Computed values

At the TASK on r2SCAN geometries level, Zn2SnO4 (P4122) with Ce replacing 12.5% of the Sn atoms, i.e. 1.5×10²¹ Ce atoms per cm³ (periodic charge-neutral doping, pristine r2SCAN lattice constants, SOC not included) (remark: not checked against measurements) shows a shift of the valence band edge on doping (aligned at the host's cores) of 0.001 eV, a spectral weight kept by the valence band edge of 97 %, a share of the valence band edge on Ce of 0.6 %, a shift of the conduction band edge on doping (aligned at the host's cores) of 0.191 eV, a spectral weight kept by the conduction band edge of 74 % and a share of the conduction band edge on Ce of 15 %.
According to transition-state theory on RPBE//r2SCAN+rVV10, the etch step (*C)2(*CF)CF + F(g) → (*C)2CF2 + *CF• (F• breaking the C-C dimer bond) on fluorine-terminated diamond(100) (2×1), a single F on every dimer atom (1.01 nm² supercell) (remark: r2SCAN+rVV10 missed its lab check on barriers; semilocal DFT tends to lower or remove radicals' barriers) has a log10 of the rate of crossing the barrier in s⁻¹ (from the gas at 1 Torr, per free site, 25 °C) of -45.9, a log10 of the rate of crossing the barrier in s⁻¹ (from the gas at 1 Torr, per free site, 250 °C) of -24.6 and a log10 of the rate of crossing the barrier in s⁻¹ (from the gas at 1 Torr, per free site, 600 °C) of -13.2.
According to r2SCAN+rVV10 on rescaled rev-vdW-DF2 geometries, N in a subsurface interstitial site of stepped Ru(10-15) (weakest-bound N at 9.9 atoms/nm² (10/cell), most stable site at 2.15–4.3 Å depth, others still adsorbed) (remark: the same calculation in rev-vdW-DF2 missed its lab check on pure metals; reference state: metastable, as a structure with two adatoms bonded lies lower) has an energy relative to N on the surface of 1.01 eV.
According to r2SCAN+rVV10, β-Si3N4(0001) with 5.3 HF/nm² adsorbed on a surface initially bearing 6.0 F/nm² and 6.0 NH/nm² (1.50 nm² supercell) (remark: a rebuilt layer, which a real surface needn't reach) has a mean Bader charge before the modification (lifted surface N bonded to 2 H of the added atoms) of -2.01 e and a mean Bader charge after the modification (lifted surface N bonded to 2 H of the added atoms) of -1.10 e.
According to B3LYP-D4/C-PCM, the first transition state for aqueous cleavage of the Zr-O bond in Zr(OH)3-OZr(OH)3, a cluster model of ZrO2, by H2O2 with its O-O bond intact (3 further explicit waters, etchant at 1 mol/L, a path on which the metal first binds the new group; at this point: Zr-O forms) has a Zr-O distance (bond to the leaving group) of 2.189 Å and a magnitude of the imaginary frequency of 99 cm-1.
According to HSE06-D3(BJ)//r2SCAN+rVV10, the etch step (*Si)3SiBr + HCl(g) → (*Si)2SiBrCl + *SiH (HCl breaking the Si-Si back bond) on Si(111) with a single hydrogen atom chemisorbed on each first-layer silicon atom (cell area 1.15 nm²) (remark: its k-points omit Γ, so the gap may be too wide) has a computed gap of the thin slab with its surface states (before the step) of 1.85 eV, a highest occupied level of the slab (before the step, relative to vacuum) of -5.50 eV and a lowest unoccupied level of the slab (before the step, relative to vacuum) of -3.65 eV.
According to DFT-HSE06, the Ga-O pair (Ga_Si–O_C) in 4H-SiC (4H polytype, charge 0, spin 1/2, on the hexagonal site of Si and the quasi-cubic site of C, about C1 symmetry, nucleus: Si with 3 C at 1.85 Å, with the most spin) (remark: the isotropic part lacks core polarization) has a principal ²⁹Si hyperfine value (smallest in size) of -176 MHz, a principal ²⁹Si hyperfine value (middle in size) of -176 MHz and a principal ²⁹Si hyperfine value (largest in size) of -343 MHz.
According to ωB97M-V/C-PCM//B3LYP-D4, the hydrolytic cleavage of the Ge–O bond in aqueous Ge(OH)3-OH (associative route in pure H₂O, 3 explicit waters in addition to the reactants) (remark: this method missed its lab check) has a Gibbs energy of the reactant complex relative to the separated reactants (25 °C) of 12.0 kJ/mol, a Gibbs energy of the first transition state relative to the separated reactants (Ge-O forms, 25 °C) of 32.3 kJ/mol, a Gibbs energy of the first intermediate relative to the separated reactants (adduct, 25 °C) of 28.8 kJ/mol, a Gibbs energy of the second intermediate relative to the separated reactants (adduct, 25 °C) of 65.7 kJ/mol, a Gibbs energy of the third intermediate relative to the separated reactants (adduct, 25 °C) of 32.3 kJ/mol and a Gibbs energy of the product complex relative to the separated reactants (25 °C) of 10.7 kJ/mol.